Computed values

Task: estimate the rVV10 result for TiSn2Se6 [C2/m] (-3% biaxial strain in the (001) plane).
Answer: volume 25.1 Å³/atom